{"compound": "AlN (wurtzite), Zn content 33.3% and Ta content 16.7% of cation sites", "system": "stress-free, one quasi-random Al24Zn16Ta8N48 cell", "method": "r2SCAN+rVV10", "remark": "this method missed its lab check", "ordinary component of the high-frequency dielectric tensor, E ⊥ c": 5.61, "ε∞ parallel to c": 6.07}
{"compound": "Gd-doped wurtzite GaN with Gd on 8.33% of cation sites", "system": "(0001) film at -3% biaxial strain, one quasi-random Ga44Gd4N48 cell", "method": "LDA", "remark": "the same calculation in r2SCAN+rVV10 missed its lab check", "ordinary component of the high-frequency dielectric tensor, E ⊥ c": 5.81, "ε∞ parallel to c": 6.18}
{"compound": "Ga-doped wurtzite AlN with Ga on 33.3% of cation sites", "system": "stress-free, one quasi-random Al32Ga16N48 cell", "method": "PBEsol", "remark": "the same calculation in r2SCAN+rVV10 missed its lab check", "ordinary component of the high-frequency dielectric tensor, E ⊥ c": 4.92, "ε∞ parallel to c": 5.12}
{"compound": "Dy-doped wurtzite AlN with Dy on 8.33% of cation sites", "system": "stress-free, one quasi-random Al44Dy4N48 cell", "method": "r2SCAN", "remark": "the same calculation in r2SCAN+rVV10 missed its lab check", "ordinary component of the high-frequency dielectric tensor, E ⊥ c": 4.47, "ε∞ parallel to c": 4.63}
{"compound": "vacancy-compensated Na-doped wurtzite Zn0.67Mg0.33O (Na on 4.17% of cation sites, vacancies on 2.08% of O sites)", "system": "stress-free, one quasi-random Zn30Mg16Na2O47 cell", "method": "PBEsol", "remark": "the same calculation in r2SCAN+rVV10 missed its lab check", "ordinary component of the high-frequency dielectric tensor, E ⊥ c": 4.03, "ε∞ parallel to c": 4.13}
{"compound": "GaN (wurtzite), Sr content 12.5% and Zr content 12.5% of cation sites", "system": "stress-free, one quasi-random Ga36Sr6Zr6N48 cell", "method": "HSE06", "remark": "the same calculation in r2SCAN+rVV10 missed its lab check", "ordinary component of the high-frequency dielectric tensor, E ⊥ c": 5.56, "ε∞ parallel to c": 5.66}
{"compound": "wurtzite GaN with Ca on 33.3% of the cation sites and Nb on 16.7% of the cation sites", "system": "stress-free, one quasi-random Ga24Ca16Nb8N48 cell", "method": "LDA", "remark": "the same calculation in r2SCAN+rVV10 missed its lab check", "ordinary component of the high-frequency dielectric tensor, E ⊥ c": 6.74, "ε∞ parallel to c": 6.93}
{"compound": "GaN (wurtzite), Zn content 16.7% and Ti content 16.7% of cation sites", "system": "(0001) film at +2% biaxial strain, one quasi-random Ga32Zn8Ti8N48 cell", "method": "r2SCAN+rVV10", "remark": "this method missed its lab check", "ordinary component of the high-frequency dielectric tensor, E ⊥ c": 6.27, "ε∞ parallel to c": 6.46}
{"compound": "Al0.75Sc0.25N (wurtzite), Zn content 8.33% and Zr content 8.33% of cation sites", "system": "stress-free, one quasi-random Al28Sc12Zr4Zn4N48 cell", "method": "HSE06", "remark": "the same calculation in r2SCAN+rVV10 missed its lab check", "ordinary component of the high-frequency dielectric tensor, E ⊥ c": 4.98, "ε∞ parallel to c": 5.23}
{"compound": "wurtzite ZnO with Ca on 25% of the cation sites", "system": "(0001) film at +1% biaxial strain, one quasi-random Zn36Ca12O48 cell", "method": "PBEsol", "remark": "the same calculation in r2SCAN+rVV10 missed its lab check", "ordinary component of the high-frequency dielectric tensor, E ⊥ c": 4.40, "ε∞ parallel to c": 4.43}
{"compound": "Ga-doped wurtzite Al0.75Sc0.25N with Ga on 50% of cation sites", "system": "stress-free, one quasi-random Ga24Sc12Al12N48 cell", "method": "LDA", "remark": "the same calculation in r2SCAN+rVV10 missed its lab check", "ordinary component of the high-frequency dielectric tensor, E ⊥ c": 5.72, "ε∞ parallel to c": 5.93}
{"compound": "wurtzite GaN with La on 8.33% of the cation sites", "system": "(0001) film at 0% biaxial strain, one quasi-random Ga44La4N48 cell", "method": "LDA", "remark": "the same calculation in r2SCAN+rVV10 missed its lab check", "ordinary component of the high-frequency dielectric tensor, E ⊥ c": 6.18, "ε∞ parallel to c": 6.31}
{"compound": "layer-ordered wurtzite AlN with all dopants in every second basal plane (Mg on 12.5% and Hf on 12.5% of all cation sites)", "system": "stress-free, Al36Mg6Hf6N48 cell", "method": "HSE06", "remark": "the same calculation in r2SCAN+rVV10 missed its lab check", "ordinary component of the high-frequency dielectric tensor, E ⊥ c": 4.52, "ε∞ parallel to c": 4.68}
{"compound": "wurtzite AlN with Hf on 8.33% of the cation sites and C on 8.33% of the anion sites", "system": "stress-free, one quasi-random Al44Hf4C4N44 cell", "method": "PBEsol", "remark": "the same calculation in r2SCAN+rVV10 missed its lab check", "ordinary component of the high-frequency dielectric tensor, E ⊥ c": 5.09, "ε∞ parallel to c": 5.50}
{"compound": "wurtzite Zn0.67Mg0.33O:Sn with 2.08% cation-site substitution and 2.08% of cation sites vacant for charge compensation", "system": "stress-free, one quasi-random Zn30Mg16SnO48 cell", "method": "PBEsol", "remark": "the same calculation in r2SCAN+rVV10 missed its lab check", "ordinary component of the high-frequency dielectric tensor, E ⊥ c": 4.14, "ε∞ parallel to c": 4.26}
{"compound": "Lu-doped wurtzite Al0.67Sc0.33N with Lu on 8.33% of cation sites", "system": "stress-free, one quasi-random Al28Sc16Lu4N48 cell", "method": "r2SCAN+rVV10", "remark": "this method missed its lab check", "ordinary component of the high-frequency dielectric tensor, E ⊥ c": 5.17, "ε∞ parallel to c": 5.40}
{"compound": "wurtzite ZnO with Ti on 2.08% of the cation sites and compensating vacancies on 2.08% of the cation sites", "system": "stress-free, one quasi-random Zn46TiO48 cell", "method": "LDA", "remark": "the same calculation in r2SCAN+rVV10 missed its lab check", "ordinary component of the high-frequency dielectric tensor, E ⊥ c": 4.93, "ε∞ parallel to c": 5.02}
{"compound": "wurtzite ZnO with Li on 16.7% of the cation sites and Y on 16.7% of the cation sites", "system": "stress-free, one quasi-random Zn32Li8Y8O48 cell", "method": "r2SCAN+rVV10", "remark": "this method missed its lab check", "ordinary component of the high-frequency dielectric tensor, E ⊥ c": 3.93, "ε∞ parallel to c": 3.97}
{"compound": "GaN (wurtzite), Mg content 4.17% and Sn content 4.17% of cation sites", "system": "stress-free, one quasi-random Ga44Mg2Sn2N48 cell", "method": "r2SCAN", "remark": "the same calculation in r2SCAN+rVV10 missed its lab check", "ordinary component of the high-frequency dielectric tensor, E ⊥ c": 5.44, "ε∞ parallel to c": 5.60}
{"compound": "AlN (wurtzite), Zn content 16.7% and Hf content 16.7% of cation sites", "system": "(0001) film at -1% biaxial strain, one quasi-random Al32Zn8Hf8N48 cell", "method": "r2SCAN+rVV10", "remark": "this method missed its lab check", "ordinary component of the high-frequency dielectric tensor, E ⊥ c": 5.05, "ε∞ parallel to c": 5.28}
{"compound": "hexagonal wurtzite GaN containing scandium on 41.7% of cation sites, arranged as whole columns along [0001]", "system": "stress-free, Ga28Sc20N48 cell", "method": "PBEsol", "remark": "the same calculation in r2SCAN+rVV10 missed its lab check", "ordinary component of the high-frequency dielectric tensor, E ⊥ c": 6.32, "ε∞ parallel to c": 6.46}
{"compound": "La-doped wurtzite AlN with La on 8.33% of cation sites", "system": "(0001) film at +3% biaxial strain, one quasi-random Al44La4N48 cell", "method": "r2SCAN", "remark": "the same calculation in r2SCAN+rVV10 missed its lab check", "ordinary component of the high-frequency dielectric tensor, E ⊥ c": 4.72, "ε∞ parallel to c": 4.81}
{"compound": "Lu-doped wurtzite GaN with Lu on 33.3% of cation sites", "system": "(0001) film at +3% biaxial strain, one quasi-random Ga32Lu16N48 cell", "method": "r2SCAN", "remark": "the same calculation in r2SCAN+rVV10 missed its lab check", "ordinary component of the high-frequency dielectric tensor, E ⊥ c": 5.95, "ε∞ parallel to c": 6.05}
{"compound": "AlN (wurtzite), Mg content 33.3% and Ta content 16.7% of cation sites", "system": "stress-free, one quasi-random Al24Mg16Ta8N48 cell", "method": "PBEsol", "remark": "the same calculation in r2SCAN+rVV10 missed its lab check", "ordinary component of the high-frequency dielectric tensor, E ⊥ c": 5.44, "ε∞ parallel to c": 6.01}
{"compound": "AlN (wurtzite), Zn content 8.33% and Ti content 8.33% of cation sites", "system": "(0001) film at +1% biaxial strain, one quasi-random Al40Zn4Ti4N48 cell", "method": "PBEsol", "remark": "the same calculation in r2SCAN+rVV10 missed its lab check", "ordinary component of the high-frequency dielectric tensor, E ⊥ c": 5.15, "ε∞ parallel to c": 5.62}
{"compound": "wurtzite Al0.75Sc0.25N with Hf on 6.25% of the cation sites and compensating vacancies on 2.08% of the cation sites", "system": "(0001) film at +2% biaxial strain, one quasi-random Al32Sc12Hf3N48 cell", "method": "r2SCAN", "remark": "the same calculation in r2SCAN+rVV10 missed its lab check", "ordinary component of the high-frequency dielectric tensor, E ⊥ c": 5.00, "ε∞ parallel to c": 5.34}
{"compound": "Al0.75Sc0.25N (wurtzite), Mg content 4.17% and Zr content 4.17% of cation sites", "system": "stress-free, one quasi-random Al32Sc12Zr2Mg2N48 cell", "method": "HSE06", "remark": "the same calculation in r2SCAN+rVV10 missed its lab check", "ordinary component of the high-frequency dielectric tensor, E ⊥ c": 4.73, "ε∞ parallel to c": 4.95}
{"compound": "wurtzite Al0.75Sc0.25N with Ga on 8.33% of the cation sites", "system": "(0001) film at +2% biaxial strain, one quasi-random Al32Sc12Ga4N48 cell", "method": "PBEsol", "remark": "the same calculation in r2SCAN+rVV10 missed its lab check", "ordinary component of the high-frequency dielectric tensor, E ⊥ c": 5.35, "ε∞ parallel to c": 5.66}
{"compound": "wurtzite AlN with Mg on 8.33% of the cation sites and Ti on 8.33% of the cation sites", "system": "(0001) film at -3% biaxial strain, one quasi-random Al40Mg4Ti4N48 cell", "method": "r2SCAN", "remark": "the same calculation in r2SCAN+rVV10 missed its lab check", "ordinary component of the high-frequency dielectric tensor, E ⊥ c": 4.52, "ε∞ parallel to c": 4.87}
{"compound": "wurtzite Zn0.67Mg0.33O:Al with 12.5% cation-site substitution and 6.25% of cation sites vacant for charge compensation", "system": "stress-free, one quasi-random Zn23Mg16Al6O48 cell", "method": "r2SCAN+rVV10", "remark": "this method missed its lab check", "ordinary component of the high-frequency dielectric tensor, E ⊥ c": 3.36, "ε∞ parallel to c": 3.43}
{"compound": "Dy-doped wurtzite AlN with Dy on 25% of cation sites", "system": "stress-free, one quasi-random Al36Dy12N48 cell", "method": "r2SCAN", "remark": "the same calculation in r2SCAN+rVV10 missed its lab check", "ordinary component of the high-frequency dielectric tensor, E ⊥ c": 5.01, "ε∞ parallel to c": 5.10}
{"compound": "wurtzite AlN doped with La (16.7% of all cation sites), with the dopants filling adjacent c-planes in sequence", "system": "stress-free, Al40La8N48 cell", "method": "LDA", "remark": "the same calculation in r2SCAN+rVV10 missed its lab check", "ordinary component of the high-frequency dielectric tensor, E ⊥ c": 6.12, "ε∞ parallel to c": 5.59}